First-principles data

Pca2₁ ZrO$_2$ with 6.25% Al on cation sites and 3.12% H on anion sites, zero stress, one Zr$_{30}$Al$_2$O$_{62}$H$_2$ special quasirandom structure (SQS); r2SCAN+rVV10; mean Bader charge on Al atoms: 2.60 e; mean Bader charge on Zr atoms: 2.68 e; mean Bader charge on O atoms: -1.36 e; mean Bader charge on H atoms: -0.60 e
(Mg, W) co-doped layered hexagonal AlN with 37.5% Mg and 12.5% W on the cation sites, layers held flat, zero stress, one Al$_{24}$Mg$_{18}$W$_6$N$_{48}$ special quasirandom structure (SQS); r2SCAN+rVV10; mean Bader charge on Al atoms: 2.51 e; mean Bader charge on Mg atoms: 1.71 e; mean Bader charge on W atoms: 2.47 e; mean Bader charge on N atoms: -2.21 e
AlN with 6.25% cation-site Zr doping compensated by 2.08% cation-site vacancies in the layered-hexagonal (h-BN-type) phase, layers held planar, in-plane cell vectors of the wurtzite phase's (0001) plane scaled by +1% biaxial strain, one special quasi-random Al$_{44}$Zr$_3$N$_{48}$ cell; r2SCAN+rVV10; mean Bader charge on Al atoms: 2.53 e; mean Bader charge on Zr atoms: 2.32 e; mean Bader charge on N atoms: -2.46 e
vacancy-compensated Al-doped ZrO$_2$ in the antipolar Pbca structure, 12.5% Al on cation sites, 3.12% V_O on O sites, Zr$_{28}$Al$_4$O$_{62}$ SQS supercell, one configuration, matched to the polar phase's (111) plane at -2% biaxial strain, own lowest-energy orientation; r2SCAN+rVV10; mean Bader charge on Al atoms: 2.59 e; mean Bader charge on Zr atoms: 2.68 e; mean Bader charge on O atoms: -1.38 e
(Zn, Si) co-doped layered hexagonal Al$_{0.67}$Sc$_{0.33}$N with 4.17% Zn and 4.17% Si on the cation sites, layers held flat, zero stress, one Al$_{28}$Sc$_{16}$Si$_2$Zn$_2$N$_{48}$ special quasirandom structure (SQS); r2SCAN+rVV10; mean Bader charge on Al atoms: 2.51 e; mean Bader charge on Sc atoms: 1.88 e; mean Bader charge on Si atoms: 3.11 e; mean Bader charge on Zn atoms: 1.09 e; mean Bader charge on N atoms: -2.27 e
AlN in the NaCl (B1) structure containing 4.17% boron and 4.17% yttrium on the metal sites, zero stress, one Al$_{44}$B$_2$Y$_2$N$_{48}$ special quasirandom structure (SQS); r2SCAN+rVV10; mean Bader charge on Al atoms: 2.54 e; mean Bader charge on Y atoms: 1.98 e; mean Bader charge on B atoms: 2.26 e; mean Bader charge on N atoms: -2.50 e
zinc blende Al0.75Sc0.25N with Mg on 4.17% of the cation sites and Zr on 4.17% of the cation sites, stress-free, one quasi-random Al32Sc12Zr2Mg2N48 cell; r2SCAN+rVV10; mean Bader charge on Al atoms: 2.48 e; mean Bader charge on Sc atoms: 1.86 e; mean Bader charge on Mg atoms: 1.69 e; mean Bader charge on Zr atoms: 2.27 e; mean Bader charge on N atoms: -2.29 e
AlN in the NaCl (B1) structure containing 4.17% gallium and 4.17% lutetium on the metal sites, zero stress, one Al$_{44}$Ga$_2$Lu$_2$N$_{48}$ special quasirandom structure (SQS); r2SCAN+rVV10; mean Bader charge on Al atoms: 2.54 e; mean Bader charge on Lu atoms: 1.94 e; mean Bader charge on Ga atoms: 1.78 e; mean Bader charge on N atoms: -2.48 e
zinc blende AlN with Sr on 4.17% of the cation sites and Ti on 4.17% of the cation sites, stress-free, one quasi-random Al44Sr2Ti2N48 cell; r2SCAN+rVV10; mean Bader charge on Al atoms: 2.49 e; mean Bader charge on Ti atoms: 2.03 e; mean Bader charge on Sr atoms: 1.38 e; mean Bader charge on N atoms: -2.42 e
nonpolar orthorhombic Pbcn polymorph of HfO$_2$ in which Al occupies 3.12% of the metal positions and H occupies 1.56% of the anion positions, zero stress, one Hf$_{31}$AlO$_{63}$H special quasirandom structure (SQS); r2SCAN+rVV10; mean Bader charge on Al atoms: 2.58 e; mean Bader charge on Hf atoms: 2.74 e; mean Bader charge on O atoms: -1.38 e; mean Bader charge on H atoms: -0.66 e
polar Pca2₁ HfO$_2$ with cation-site fractions of 12.5% Al and 6.25% W, zero stress, one Hf$_{26}$Al$_4$W$_2$O$_{64}$ special quasirandom structure (SQS); r2SCAN+rVV10; mean Bader charge on Al atoms: 2.60 e; mean Bader charge on Hf atoms: 2.73 e; mean Bader charge on W atoms: 3.12 e; mean Bader charge on O atoms: -1.37 e
polar Pca2₁ ZrO$_2$ with cation-site fractions of 6.25% Al and 6.25% Ta, Zr$_{28}$Al$_2$Ta$_2$O$_{64}$ SQS supercell, one configuration, matched to the polar phase's (001) plane at +2% biaxial strain, own lowest-energy orientation; r2SCAN+rVV10; mean Bader charge on Al atoms: 2.60 e; mean Bader charge on Zr atoms: 2.69 e; mean Bader charge on Ta atoms: 3.03 e; mean Bader charge on O atoms: -1.35 e